DFT results

DFT (PBEsol) predicts that hexagonal Cd₂TaAlB₈ in P6/mmm, hexagonal has a calculated band-gap energy of 0.00 eV.

HSE06 hybrid DFT gives Hg3Zn4Se7 in R3 (on the lattice of Cd3Zn4Se7) a calculated band-gap energy of 1.15 eV.